Computed values

- Sr6TiMnSn2O14 in Amm2, No. 38: BEEF-vdW magnetic moment 0.1 Bohr magnetons per atom
- Fe2Mo in P63/mmc, No. 194: GGA-PBEsol (remark: doubtful) magnetic moment 0.4 Bohr magnetons per atom
- MnFe3Au8Zn4 in Pm-3m, No. 221: GGA-PBEsol magnetic moment 0.8 Bohr magnetons per atom
- (001) V4AgS8 surface in I-4m2, No. 119, film thickness 9.6 Å: r²SCAN+D3(BJ) magnetic moment 0.4 Bohr magnetons per atom
- (11-20) Tl2MnSnCl6 surface in R-3, No. 148, film thickness 3.7 Å: r²SCAN (remark: not the ground state) magnetic moment 0.5 Bohr magnetons per atom
- Ir2Co4Pt in Imm2, No. 44: r²SCAN magnetic moment 1.3 Bohr magnetons per atom
- (11-20) Li2UN2 surface in P-3m1, No. 164, film thickness 8.6 Å: HSE magnetic moment 0.4 Bohr magnetons per atom
- MgSnCoF6 in P312, No. 149: r²SCAN+rVV10 magnetic moment 0.3 Bohr magnetons per atom
- (001) CrGe2 surface in Pnma, No. 62, film thickness 8.2 Å: GGA-PBEsol magnetic moment 0.4 Bohr magnetons per atom
- MnCr2O8 in P-3, sheet, 2 layers: r²SCAN magnetic moment 0.3 Bohr magnetons per atom
- (100) RbMoPO5Cl surface in P4/nmm, No. 129, film thickness 9.7 Å: HSE magnetic moment 0.1 Bohr magnetons per atom
- V2Pt3S3Se7 in Cm, sheet, 2 layers: r²SCAN+D3(BJ) magnetic moment 0.1 Bohr magnetons per atom